First-principles data

[PET-MAD-S 1.6 (machine-learned potential)] PbSnCdSe3 in #107: cell volume per atom = 27 Å³ per atom